[DFT-LDA] orthorhombic Ga3Li (#65): density of states within about 0.2 eV of the Fermi level = 0.335 states/eV per atom, mean Fermi velocity = 11.65 10⁵ m/s
[GGA-PBEsol] trigonal Pd2Ir7 (#162): density of states within about 0.2 eV of the Fermi level = 1.170 states/eV per atom
[MS-PBEl] cubic AlCoRuNb (#216): density of states within about 0.2 eV of the Fermi level = 0.364 states/eV per atom, mean Fermi velocity = 3.635 10⁵ m/s, spin polarisation near the Fermi level = 97.73 %, largest spin moment on one atom = 1.183 μB
[DFT-LDA] rhombohedral ZnCd4Se5 (#166): density of states within about 0.2 eV of the Fermi level = 0.320 states/eV per atom